First-principles data

Formula & Symmetry & Case & Method & Result \\
\hline
KTlS & P3m1, trigonal & - & N12-SX & calculated lowest direct bandgap 2.371 eV \\
BeHg$_{3}$TeS$_{3}$ & R3m, rhombohedral & -2.4% strain along [1$\bar{1}$00], no Poisson relaxation & DD-r2SCANH & calculated lowest direct bandgap 1.349 eV \\
RbAgAu$_{2}$Se$_{2}$ & C2/m, monoclinic & - & HISS & calculated lowest direct bandgap 2.853 eV \\
SO2 & P212121 & at 2 GPa & B3LYP & calculated lowest direct bandgap 4.462 eV \\
Be$_{4}$Si$_{3}$CN$_{8}$ & C2, monoclinic & [001] axis strained uniaxially by -1.2% & B3LYP & calculated lowest direct bandgap 5.518 eV \\
Sn3S5Se & P31m & +1.5% biaxial strain in the (0001) plane & HSEsol & calculated lowest direct bandgap 2.131 eV \\
In$_{6}$NP$_{4}$As & R3, rhombohedral & (0001)-plane biaxial strain: +1% & hybrid DFT (HSE06) & calculated lowest direct bandgap 0.455 eV \\
SnZrSiGeO7 & P1 & - & TASK & calculated lowest direct bandgap 4.296 eV \\
Ag$_{2}$HgGeSe$_{3}$Te & Cm, monoclinic & at 4 gigapascals & hybrid DFT (HSE06) & calculated lowest direct bandgap 0.583 eV \\
ordered In$_{0.5}$Ga$_{0.5}$Br$_{3}$ & C2, monoclinic & - & HSE06+D3(BJ) & calculated lowest direct bandgap 3.797 eV; hole eff. mass (directional harmonic avg.) 1.407 m_0; polycrystalline shear modulus in the Voigt-Reuss-Hill approximation 10.10 GPa; E$_{VRH}$ 25.64 GPa; ν (Hill average) 0.270 \\
Bi$_{2}$TlO$_{4}$F & C2/m, monoclinic & using the Bi$_{2}$InO$_{4}$F cell parameters & hybrid DFT (HSE06) & calculated lowest direct bandgap 2.848 eV \\
CsLiGeF$_{6}$ & P312, trigonal & - & DFT-LDA & calculated lowest direct bandgap 6.122 eV \\